PET-MAD-S 1.6 (machine-learned potential) run on ordered Ga0.5Al0.5As0.75Sb0.25 (R3m) finished: C44 = 33.18 GPa
PET-MAD-S 1.6 (machine-learned potential) run on Ga2Al2Sb3As (R3m) finished: C44 = 28.67 GPa, largest normal-mode wavenumber at the simulation cell's Brillouin-zone center = 338.6 cm-1, Hill-averaged Poisson ratio = 0.258, empirical-model Hv = 4.772 GPa, vL (polycrystal) = 4.503 km/s, shear sound speed (polycrystalline) = 2.571 km/s
PET-MAD-S 1.6 (machine-learned potential) run on ordered Hg0.5Zn0.5Se0.5Te0.5 (R3m) finished: C44 = 15.56 GPa, Hill-averaged Poisson ratio = 0.327, vL (polycrystal) = 3.246 km/s, shear sound speed (polycrystalline) = 1.645 km/s, ΘD (elastic) = 178.7 K
PBE run on ordered GaP0.5As0.25Sb0.25 (P3m1) (remark: doubtful) finished: C44 = 31.05 GPa, Hill-averaged Poisson ratio = 0.306, empirical-model Hv = 4.083 GPa
PET-OMat-S (machine-learned potential) run on ordered FeSn0.5Ge0.5 (P-6m2) finished: C44 = 55.69 GPa
PET-OMat-S (machine-learned potential) run on ZrHf2CN2 (I4mm) finished: C44 = 132.6 GPa, Hill-averaged Poisson ratio = 0.236, vL (polycrystal) = 6.337 km/s, shear sound speed (polycrystalline) = 3.726 km/s, ΘD (elastic) = 535.3 K
SevenNet-l3i5 (machine-learned potential) run on AlInCdO4 (R3m) finished: C44 = 26.84 GPa, Hill-averaged Poisson ratio = 0.380, vL (polycrystal) = 5.853 km/s, shear sound speed (polycrystalline) = 2.577 km/s, ΘD (elastic) = 371.0 K
PET-MAD-S 1.6 (machine-learned potential) run on ordered Ga0.5Al0.5P0.5Sb0.5 (R3m) finished: C44 = 27.97 GPa
MACE-MPA-0 (machine-learned potential) run on ordered Si1.5Ge0.5C (P3m1) finished: C44 = 45.63 GPa
r2SCAN run on tetragonal TlInTe2 (I4/mcm) finished: C44 = 13.05 GPa, Hill-averaged Poisson ratio = 0.261, vL (polycrystal) = 2.404 km/s, shear sound speed (polycrystalline) = 1.367 km/s, ΘD (elastic) = 139.5 K [lab value: Debye temperature 148 K (TlSe type)]
PET-OMat-S+D3(BJ) (machine-learned potential) run on Mo4S4SeTe3 (P3m1) finished: C44 = 17.60 GPa, Hill-averaged Poisson ratio = 0.245
PBEsol run on PbCdTe2 (R-3m) finished: C44 = 23.76 GPa, Hill-averaged Poisson ratio = 0.333, vL (polycrystal) = 3.074 km/s, shear sound speed (polycrystalline) = 1.538 km/s, ΘD (elastic) = 165.6 K
PET-MAD-S 1.6+D3(BJ) (machine-learned potential) run on ordered AlP0.2As0.6Sb0.2 (R3m) finished: C44 = 34.06 GPa, Hill-averaged Poisson ratio = 0.266, empirical-model Hv = 5.671 GPa, vL (polycrystal) = 5.676 km/s, shear sound speed (polycrystalline) = 3.207 km/s, ΘD (elastic) = 371.8 K
PET-OMat-S (machine-learned potential) run on Ni6CoMn (P4/mmm) finished: C44 = 129.7 GPa
SevenNet-l3i5+D3(BJ) (machine-learned potential) run on InAlO3 (R3c) finished: C44 = 89.83 GPa, largest normal-mode wavenumber at the simulation cell's Brillouin-zone center = 689.2 cm-1, Hill-averaged Poisson ratio = 0.264, vL (polycrystal) = 7.051 km/s, shear sound speed (polycrystalline) = 3.993 km/s, ΘD (elastic) = 606.9 K
SevenNet-l3i5+D3(BJ) (machine-learned potential) run on MgSiO3 (R3c) finished: C44 = 115.8 GPa, Hill-averaged Poisson ratio = 0.265, vL (polycrystal) = 9.929 km/s, shear sound speed (polycrystalline) = 5.612 km/s, ΘD (elastic) = 913.0 K [lab value: MgSiO3 (orthorhombic): Poisson's ratio 0.216 (single crystal, 298 K, Hill average from single-crystal elastic constants, Brillouin scattering); MgSiO3 (perovskite, Pnma): longitudinal speed of sound 11.04 km/s (298 K, Brillouin scattering), transverse speed of sound 6.69 km/s (298 K, isotropic average); MgSiO3 (phase not stated): Debye temperature 710 K]
MACE-MPA-0 (machine-learned potential) run on Sr2SnBiP2 (P4mm) finished: C44 = 2.30 GPa
EAM (force field) run on CoNiCu (P3m1) finished: C44 = 60.01 GPa, Hill-averaged Poisson ratio = 0.302, vL (polycrystal) = 5.280 km/s, shear sound speed (polycrystalline) = 2.810 km/s, ΘD (elastic) = 417.0 K
MACE-MPA-0 (machine-learned potential) run on Sn2Pd2TaSc (R3m) finished: C44 = 36.30 GPa, Hill-averaged Poisson ratio = 0.352, vL (polycrystal) = 4.379 km/s, shear sound speed (polycrystalline) = 2.091 km/s, ΘD (elastic) = 254.7 K
MACE-MPA-0 (machine-learned potential) run on NiFeMn (P3m1) finished: C44 = 70.95 GPa, Hill-averaged Poisson ratio = 0.259, vL (polycrystal) = 5.197 km/s, shear sound speed (polycrystalline) = 2.965 km/s, ΘD (elastic) = 439.4 K
PET-MAD-S 1.6 (machine-learned potential) run on ordered W0.5Mo0.5N (P63/mmc) finished: C44 = 192.0 GPa
PET-OMat-S (machine-learned potential) run on Co2Rh (P-3m1) finished: C44 = 87.92 GPa
SevenNet-l3i5 (machine-learned potential) run on CoCu2 (I4/mmm) finished: C44 = 88.49 GPa, Hill-averaged Poisson ratio = 0.372, vL (polycrystal) = 5.390 km/s, shear sound speed (polycrystalline) = 2.432 km/s, ΘD (elastic) = 360.6 K
PET-OMat-S+D3(BJ) (machine-learned potential) run on ordered AlP0.6Sb0.4 (I-4m2) finished: C44 = 45.17 GPa, Hill-averaged Poisson ratio = 0.288, empirical-model Hv = 5.298 GPa, vL (polycrystal) = 5.948 km/s, shear sound speed (polycrystalline) = 3.243 km/s, ΘD (elastic) = 376.2 K